| Compound | Symmetry | System | Method | Mean outward shift of the defect site's first shell of neighbours [Å] | Largest shift of a host atom [Å] |
|---|---|---|---|---|---|
| TbNi4Au | F-43m | neutral Tb vacancy, 24-atom cell | DFT (PBEsol) | -0.051 | 0.161 |